amorphous organosilicate dielectric (SiCOH) with a CH2 bridge fraction of 0.25 (model composition Si32C16O48H32), one N2 molecule, lowest-energy interstitial site of one cell, centre 3.25 Å from the nearest pristine host atom, shortest contact with the host N···H 2.98 Å by r2SCAN on r2SCAN+rVV10 geometries (remark: not checked against measurements; the glass is a bond-switching model) => insertion energy (from the gas phase, negative when bound) -0.08 eV
Zn interstitial in a-Ta2O5, charge state +2, EF at midgap, averaged over the lowest-energy site of each cell by DD-PBE0 on r2SCAN geometries (remark: not checked against measurements; a learned potential made the glass) => formation energy with μ_Zn set to the energy of an isolated Zn atom -3.27 eV
TaSi2 (P6222), Ge on Ta's site, rich limits set by the pure elements or spontaneous vacancies, ignoring other compounds by PBEsol on r2SCAN geometries (remark: not checked against measurements) => heat of solution of bulk germanium at the Ta-rich limit 4.59 eV, heat of solution of bulk germanium at the Si-rich limit 2.85 eV
HfN (Fm-3m), Ti on Hf's site by RPBE on r2SCAN geometries (remark: not checked against measurements) => Ti impurity formation energy, referenced to bulk Ti and bulk Hf -0.03 eV
Ge interstitial in a-SiO2, q = 0, average of the lowest-energy sites of the cells by PBEsol on r2SCAN geometries (remark: not checked against measurements; a learned potential made the glass) => solution energy with respect to elemental bulk Ge 2.56 eV, formation energy with μ_Ge set to the energy of an isolated Ge atom -1.59 eV
single added Na atom in borophosphosilicate glass of composition B:P:Si = 3:2:14, charge state +1, EF at midgap, averaged over the lowest-energy site of each cell by r2SCAN (remark: not checked against measurements; the glass is a bond-switching model) => solution energy with respect to elemental bulk Na -2.38 eV, formation energy with μ_Na set to the energy of an isolated Na atom -3.46 eV
extra lanthanum atom in phosphosilicate glass with a 1:8 P-to-Si ratio, q = 0, average of the lowest-energy sites of the cells by r2SCAN+rVV10 on r2SCAN geometries (remark: not checked against measurements; the glass is a bond-switching model) => solution energy with respect to elemental bulk La -2.36 eV, formation energy with μ_La set to the energy of an isolated La atom -6.57 eV
an extra Al atom in amorphous SiOCN with 11% H, charge 0, mean over cells' lowest sites by DD-PBE0 on r2SCAN geometries (remark: not checked against measurements; the glass is a bond-switching model) => formation energy with μ_Al set to the energy of an isolated Al atom -2.44 eV